Computed values

compound & space group & method & result \\
\hline
MoZnGa2 & I4/mmm & r2SCAN meta-GGA & field gradient Vzz (Mo) -10.1 ×10²¹ V/m²; field gradient's asymmetry (Mo) 0.00; quadrupole coupling size (Mo) 5.37 MHz; highest NQR line (Mo) 1.61 MHz; field gradient Vzz (Zn) 7.38 ×10²¹ V/m²; field gradient's asymmetry (Zn) 0.00 \\
Zn$_{2}$Ru$_{2}$SrB & P4/mmm, #123 & r2SCAN meta-GGA & field gradient Vzz (Sr) -8.00 ×10²¹ V/m²; field gradient's asymmetry (Sr) 0.00; quadrupole coupling size (Sr) 59.0 MHz; highest NQR line (Sr) 9.84 MHz; field gradient Vzz (Ru) 13.8 ×10²¹ V/m²; field gradient's asymmetry (Ru) 0.56 \\
ZnRhLa & C2/m, #12 & r2SCAN meta-GGA & field gradient Vzz (Zn) 3.75 ×10²¹ V/m²; field gradient's asymmetry (Zn) 0.03; quadrupole coupling size (Zn) 11.1 MHz; highest NQR line (Zn) 3.32 MHz \\
Pt$_{2}$Sc$_{3}$Y$_{2}$ & C2/m, #12 & r2SCAN meta-GGA & field gradient Vzz (Y) 4.95 ×10²¹ V/m²; field gradient's asymmetry (Y) 0.46 \\
Ga$_{2}$Ni$_{9}$Co & P4/mmm, #123 & r2SCAN meta-GGA & field gradient Vzz (Co) -3.60 ×10²¹ V/m²; field gradient's asymmetry (Co) 0.00; quadrupole coupling size (Co) 36.6 MHz; highest NQR line (Co) 7.84 MHz; field gradient Vzz (Ga) 0.04 ×10²¹ V/m² \\
Sn$_{2}$CaF$_{6}$ & C2/c, #15 & r2SCAN meta-GGA & field gradient Vzz (Ca) -1.39 ×10²¹ V/m²; field gradient's asymmetry (Ca) 0.75; quadrupole coupling size (Ca) 1.37 MHz; highest NQR line (Ca) 0.275 MHz; field gradient Vzz (Sn) -19.0 ×10²¹ V/m²; field gradient's asymmetry (Sn) 0.27 \\
Zn$_{2}$CuRuBa$_{4}$ & P$\bar{6}$m2, #187 & r2SCAN+rVV10 & field gradient Vzz (Ru) 4.46 ×10²¹ V/m²; field gradient's asymmetry (Ru) 0.00; quadrupole coupling size (Ru) 49.6 MHz; highest NQR line (Ru) 14.9 MHz; field gradient Vzz (Cu) 4.63 ×10²¹ V/m²; field gradient's asymmetry (Cu) 0.00 \\
GaMgLa & Pnma, #62 & r2SCAN meta-GGA & field gradient Vzz (La) 10.4 ×10²¹ V/m²; field gradient's asymmetry (La) 0.07; quadrupole coupling size (La) 51.9 MHz; highest NQR line (La) 11.1 MHz; field gradient Vzz (Mg) -0.64 ×10²¹ V/m²; field gradient's asymmetry (Mg) 0.75 \\
Mn2Au5 & C2/m & r2SCAN meta-GGA & field gradient Vzz (Mn) -1.06 ×10²¹ V/m²; field gradient's asymmetry (Mn) 0.59; quadrupole coupling size (Mn) 8.46 MHz; highest NQR line (Mn) 2.40 MHz \\
Ag$_{2}$BrF$_{2}$ & Immm, #71 & r2SCAN meta-GGA & field gradient Vzz (F) 3.01 ×10²¹ V/m²; field gradient's asymmetry (F) 0.29 \\
Mo$_{2}$RuSe$_{4}$ & P$\bar{1}$, #2 & r2SCAN meta-GGA & field gradient Vzz (Ru) 3.96 ×10²¹ V/m²; field gradient's asymmetry (Ru) 0.93; quadrupole coupling size (Ru) 44.0 MHz; highest NQR line (Ru) 11.8 MHz \\
In$_{2}$La$_{6}$NF & Fm$\bar{3}$m, #225 & r2SCAN+rVV10 & field gradient Vzz (La) -5.42 ×10²¹ V/m²; field gradient's asymmetry (La) 0.00; quadrupole coupling size (La) 27.0 MHz; highest NQR line (La) 5.78 MHz; field gradient Vzz (In) 0.00 ×10²¹ V/m²; field gradient Vzz (N) 0.00 ×10²¹ V/m² \\
TiAsTe & Immm, #71 & r2SCAN meta-GGA & field gradient Vzz (Ti) -2.16 ×10²¹ V/m²; field gradient's asymmetry (Ti) 0.16; quadrupole coupling size (Ti) 12.9 MHz; highest NQR line (Ti) 2.76 MHz; field gradient Vzz (As) 20.5 ×10²¹ V/m²; field gradient's asymmetry (As) 0.16 \\
CuNaK$_{4}$O$_{2}$Se & P4/mmm, #123 & r2SCAN+rVV10 & field gradient Vzz (O) 6.45 ×10²¹ V/m²; field gradient's asymmetry (O) 0.00; quadrupole coupling size (O) 3.99 MHz; highest NQR line (O) 1.20 MHz; field gradient Vzz (Se) -2.19 ×10²¹ V/m²; field gradient's asymmetry (Se) 0.00 \\
CrMgBaF$_{7}$ & P2$_{1}$/c, #14 & r2SCAN+U & field gradient Vzz (Ba) 5.10 ×10²¹ V/m²; field gradient's asymmetry (Ba) 0.82; quadrupole coupling size (Ba) 29.1 MHz; highest NQR line (Ba) 16.1 MHz; field gradient Vzz (Mg) -1.30 ×10²¹ V/m²; field gradient's asymmetry (Mg) 0.13 \\
Ti3NiIr2ZnAl2 & Amm2 & r2SCAN meta-GGA & field gradient Vzz (Ni) 3.28 ×10²¹ V/m²; field gradient's asymmetry (Ni) 0.20; quadrupole coupling size (Ni) 12.8 MHz; highest NQR line (Ni) 6.46 MHz; field gradient Vzz (Zn) 3.92 ×10²¹ V/m²; field gradient's asymmetry (Zn) 0.34 \\